{"compound": "intermetallic V2W7", "space_group": "P-3m1, trigonal", "method": "DFT-r2SCAN", "V/N [Å³/atom]": 15}
{"compound": "sodium uranium sulfide NaUS4", "space_group": "R-3m, rhombohedral", "method": "SevenNet-l3i5 (machine-learned potential)", "V/N [Å³/atom]": 23}